| compound | space group | system | theory | remark | result | observed |
|---|---|---|---|---|---|---|
| WC-type NbN | P-6m2 | +1.5% biaxial strain in the (0001) plane | rev-vdW-DF2 | - | density of states within about 0.2 eV of the Fermi level 0.126 states/eV per atom; energy relative to the unstrained cell 10.80 meV/atom; mean in-plane stress, positive in tension 10.34 GPa | - |
| monoclinic Ti3NbB4 | #6 | -2.4% biaxial strain parallel to (010) | r2SCAN | - | density of states within about 0.2 eV of the Fermi level 0.415 states/eV per atom | - |
| Pt | - | - | AM05 | - | density of states within about 0.2 eV of the Fermi level 1.775 states/eV per atom; mean Fermi velocity 4.388 10⁵ m/s; shear modulus (Hill average) 68.66 GPa; Young's modulus (Hill average) 191.1 GPa; elastic constant C11 363.9 GPa; elastic constant C12 258.7 GPa | shear modulus 64 GPa (approximate, sample dependent), Young's modulus 170 GPa (polycrystal, wire), C11 346.7 GPa (fcc, 298 K), C12 254 GPa (fcc) |
| orthorhombic Sr2GaMnO5F | #47 | shear strain of +1.5% between the [100] and [001] directions | PBEsol | not the ground state; doubtful | density of states within about 0.2 eV of the Fermi level 0.091 states/eV per atom; spin polarisation near the Fermi level 86.95 % | - |
| tetragonal Hf2CoCu | #123 | - | AM05 | - | density of states within about 0.2 eV of the Fermi level 0.818 states/eV per atom; mean Fermi velocity 3.887 10⁵ m/s | - |
| tetragonal K2ZrMoO6 | #123 | - | PBEsol | - | density of states within about 0.2 eV of the Fermi level 0.110 states/eV per atom | - |
| hexagonal NiInSn2 | #187 | cell parameters taken from AuInSn2 | LDA | doubtful | density of states within about 0.2 eV of the Fermi level 0.695 states/eV per atom | - |
| NbMoS3 | P21/m | +1.5% shear strain between [001] and [010] | PBE | - | density of states within about 0.2 eV of the Fermi level 0.361 states/eV per atom; energy relative to the unstrained cell 0.698 meV/atom; shear stress 0.871 GPa | - |